Task: estimate the optB86b-vdW result for TiTaRu₂Ga₄ [P4mm].
Answer: V/N 15.8 Å³/atom

Task: estimate the PET-MAD-S 1.6 (machine-learned potential) result for Ca2Zn2S3Se [P3m1] (remark: without LO-TO splitting).
Answer: top zone-centre optical mode 364 cm^-1

Task: estimate the GGA-PBEsol result for Li₂SnI₄ [P-1] (P-1-ordered).
Answer: heat of formation -1.07 eV per atom

Task: estimate the HISS result for C₁₀H₈N₆ [P2₁] (under 0.5 GPa pressure).
Answer: m_e* 3.15 m0

Q: What does GGA-PBEsol give for WNi₃AlGa [P4mm]?
A: The density ρ is 10.41 g/cc, the mean nearest-neighbor separation is 2.501 angstrom, the a-axis length is 2.731 angstrom, the c-axis length is 9.768 angstrom and the average distance from the W site to its 12 nearest neighbors is 2.659 angstrom.

Q: What does rVV10 give for CS₂ [Pnma] (under 1.5 GPa pressure)?
A: The lowest optical phonon frequency at Γ (imaginary shown as negative) is 33.40 cm^-1.

Task: estimate the SevenNet-l3i5 (machine-learned potential) result for Hf₅MoRu₄ [P4/mmm].
Answer: V/N 17.4 Å³/atom

Q: What does B3LYP give for Mg₅Ni₃O₈ [R-3m] (FM configuration)?
A: The calculated bandgap energy is 4.70 eV.

Task: estimate the mBJ result for M'-LuTaO₄ [P2/c] ((100)-plane biaxial strain: +2%).
Answer: calculated bandgap energy 5.44 eV

Task: estimate the LDA result for AgInTe₂ [P3m1].
Answer: mean density of states in a window of roughly ±0.2 eV centred on E_F 0.180 states/eV per atom and average Fermi velocity 2.856 10⁵ m/s

Task: estimate the GGA-PBEsol result for BaPbTa₂O₆ [P4/mmm] ((001)-plane biaxial strain: -1%).
Answer: V/N 13.2 Å³/atom

Q: What does mBEEF give for Mg₂GeSe₄ [Fd-3m] ((001)-plane biaxial strain: +1.5%)?
A: The E_strained − E_unstrained is 3.681 meV per atom and the average in-plane stress (σ_xx + σ_yy)/2 (tensile > 0) is 1.250 GPa.